DFT results

Task: estimate the r2SCAN meta-GGA result for copper on the titanium site in pseudobrookite-type MgTi₂O₅ (8.33% Cu doping).
Answer: net spin moment of the cell 1 μB and largest spin moment on one atom 0.516 μB

Task: estimate the r2SCAN meta-GGA result for titanium on the actinium site in RbNa₂AcI₆ in #146 (1 of 4 replaced).
Answer: net spin moment of the cell 1 μB and largest spin moment on one atom 1.001 μB

Task: estimate the r2SCAN+rVV10 result for cobalt on the silver site in AgAlS₂ in #156 (11.1% Co doping).
Answer: net spin moment of the cell 2 μB and largest spin moment on one atom 1.833 μB

Q: What does DFT (PBEsol) give for silver on the strontium site in Sr₂SnO₄ in #138 (1 of 8 replaced)?
A: The net spin moment of the cell is 1 μB and the largest spin moment on one atom is 0.309 μB.